Within scalar-relativistic CCSD(T), an isolated pair of neutral Nb and Ir atoms (lowest electronic state found, relative to the separate atoms) (remark: not checked against measurements) is found to have a potential energy of interaction with the atoms 0.45 Å apart of 5078.6 eV, a potential energy of interaction with the atoms 0.5 Å apart of 3586.7 eV, a potential energy of interaction with the atoms 0.6 Å apart of 1922.2 eV, a potential energy of interaction with the atoms 0.7 Å apart of 1106.5 eV, a potential energy of interaction with the atoms 0.8 Å apart of 651.5 eV and a potential energy of interaction with the atoms 0.9 Å apart of 385.1 eV.
Ta on Hf's site in HfO2 (Pca21) (net spin 2 μB at charge -1 and 1 μB at charge -2) was studied in HISS (remark: one charge is never the lowest (negative U); from an extrapolated curve; such values missed their lab check), where its E_rel (q = -2, from the q = -1 geometry) equals 1.50 eV and its HR factor, q = -2, starting at the q = -1 geometry equals 56.
Within r²SCAN+rVV10, the reaction Si-N + NH3 → Si-NH2 + H-N of one molecule with one Si-N bond in vitreous Si₃N₄ (bond selected as typical, Si–N distance 1.84 Å, first shell of 4 N for the attacked Si and 3 Si for the leaving N, Si–N–Si angles involving the bond 102°, 118°) (remark: a learned potential made the glass; other bonds change too; the highest of 2 saddles; a higher saddle may lie on the way) is found to have a transition-state ΔZPE with respect to the free molecule and the bare glass of 0.07 eV.
the bond-breaking step that turns adsorbed CH₂OH into adsorbed CHOH plus hydrogen adatom on Al/Sc-terminated Al₃Sc(111) was studied in rev-vdW-DF2 (remark: not checked against measurements), where its ΔrE for separately adsorbed species equals -0.12 eV.
Within harmonic transition-state theory on r²SCAN+rVV10//rev-vdW-DF2, the MoSi₂(101̄1) surface reaction SiBrCl₂* → SiCl₂* + Br* (hexagonal crystal structure, Si-terminated slab) (remark: the same calculation in rev-vdW-DF2 missed its lab check on barriers; the surface itself rearranges) is found to have a base-10 logarithm of the forward reaction rate constant in s⁻¹ at 200 °C of 12.3, a base-10 logarithm of the forward reaction rate constant in s⁻¹ at 300 °C of 12.4, a base-10 logarithm of the forward reaction rate constant in s⁻¹ at 400 °C of 12.5 and a log10 of the reverse rate constant in s⁻¹ at 300 °C, per site at unit coverages of 3.0.
An O atom (neighbours Ga at 1.86 Å (which has 4 O), Zn at 1.97 Å (4 O), In at 2.04 Å (5 O); 3.13 Å from the defect) at an O vacancy (charge 0; the missing O was bonded to 1 In and 2 Ga; nearest metals Ga at 1.5 Å, Ga at 1.6 Å, In at 2.3 Å, Zn at 3.1 Å and Ga at 3.4 Å) in amorphous mixed oxide of indium, gallium and zinc in the atomic proportions 1:1:2 was studied in LAK with a full core hole on r²SCAN geometries (remark: such values missed their lab check; a learned potential made the glass), where its E_onset(with defect) − E_onset(without defect) for the same atom's O K-edge absorption equals -0.65 eV and its O K-edge XAS spectral centroid relative to that of the same atom in the absence of the defect equals 0.07 eV.
Within r²SCAN, an H atom (neighbours Zn at 1.69 Å (which has 4 O), Ga at 2.18 Å (4 O); nearest O at 2.23 and 2.27 Å) at interstitial H (charge 0; as H on metal; nearest metals Zn at 1.7 Å, Ga at 2.2 Å, Zn at 2.8 Å, Ga at 2.8 Å and Ga at 3.0 Å) in amorphous InGaZnO4 (remark: a learned potential made the glass; this form is never the stable one in HSE06) is found to have an isotropic hyperfine constant A_iso of ¹H of 820 MHz, a smallest-magnitude principal value of the ¹H hyperfine tensor of 818 MHz, an intermediate-magnitude principal value of the ¹H hyperfine tensor of 821 MHz and a principal value of A(¹H) with the largest magnitude of 823 MHz.
gaseous IrO2Cl2 (name: dichlorodioxoiridium) was studied in ωB97M-V//ωB97X-D3(BJ), where its Cl 3p contribution to the orbital occupied by the extra electron at the optimized anion geometry equals 55 %, its Ir 5d contribution to the orbital occupied by the extra electron at the optimized anion geometry equals 44 % and its root-mean-square (RMS) radius of the orbital occupied by the extra electron in the geometry-optimized anion equals 2.1 angstrom.
Within ωB97X-D3(BJ), gaseous In(MeCp)⁺ (doublet, cation of: (methylcyclopentadienyl)indium) (remark: a structure keeps a stray imaginary mode) is found to have a Hirshfeld charge on In of 0.60 e, a Hirshfeld partial charge of the methylcyclopentadienyl (MeCp) ligand of 0.40 e, a spin population (Hirshfeld) of the indium atom of 0.06 and a MeCp spin population (Hirshfeld) of 0.94.
the gas-phase dissociation HfCl(NMe2)3 → Hf(NMe2)3 + Cl was studied in ωB97M-V//ωB97X-D3(BJ) (remark: not checked against measurements), where its bond dissociation energy at 0 K equals 5.74 eV.
Within harmonic transition-state theory on r²SCAN+rVV10//rev-vdW-DF2, the reaction HCOOH* + Cl* → HCOO* + HCl* on Cu(111) (remark: the same calculation in rev-vdW-DF2 missed its lab check on barriers) is found to have a log10 of the forward reaction rate per site in s⁻¹ at unit coverages and 200 °C of 4.8, a log10 of the forward reaction rate per site in s⁻¹ at unit coverages and 300 °C of 6.3, a log10 of the forward reaction rate per site in s⁻¹ at unit coverages and 400 °C of 7.3 and a log10 of the reverse rate constant in s⁻¹ at 300 °C, per site at unit coverages of 12.0.
An ordered monolayer of the phosphonic acid C11H25O3P (R-PO(OH)2 → RPO3H* + ½ H2, R = undecyl) on clean TiN(100) was studied in BEEF-vdW on rev-vdW-DF2 geometries (remark: this kind of calculation missed its lab check), where its most stable coverage by energy per molecule (among 3.2, 3.74 and 4.48) equals 3.20 molecules/nm².